{"compound": "HgZn4Te5", "space_group": "I-4m2", "system": "(100) surface, 4.4 Å film", "method": "HSE06", "calculated band-gap energy [eV]": 2.54}
{"compound": "RuIr3", "space_group": "P4/mmm", "system": "(110) surface, 9.5 Å film", "method": "HSE06", "calculated band-gap energy [eV]": 0.00}
{"compound": "hexagonal InKO2", "space_group": "#194", "method": "r²SCAN", "calculated band-gap energy [eV]": 2.84}
{"compound": "CuTiZr", "system": "(110)-oriented film, thickness ≈ 9 Å", "method": "HSE06", "calculated band-gap energy [eV]": 0.00}
{"compound": "Co7Ga3", "space_group": "C2/m", "system": "(010) surface, 6.0 Å film", "method": "PBEsol", "calculated band-gap energy [eV]": 0.00}
{"compound": "triclinic AlBa6Ga3Ge2Si2", "space_group": "#1", "method": "r²SCAN", "calculated band-gap energy [eV]": 0.00}
{"compound": "trigonal CdPb2STe2", "space_group": "#164", "system": "(11-20) surface, 4.3 Å thin film", "method": "PBEsol", "calculated band-gap energy [eV]": 1.14}
{"compound": "rhombohedral Ca3MoO6", "space_group": "#148", "method": "HSE06", "calculated band-gap energy [eV]": 4.10}
{"compound": "tetragonal Co2Fe3Ni3", "space_group": "#99", "method": "HSE03", "calculated band-gap energy [eV]": 0.00}
{"compound": "hexagonal CrIr", "space_group": "#187", "method": "TM", "calculated band-gap energy [eV]": 0.00}
{"compound": "tetragonal N2OZr2", "space_group": "#139", "method": "HSE06", "calculated band-gap energy [eV]": 2.72}
{"compound": "trigonal ordered In0.75Al0.25As", "space_group": "#156", "system": "(11-20) surface, 10.5 Å thin film", "method": "PBEsol", "calculated band-gap energy [eV]": 1.02}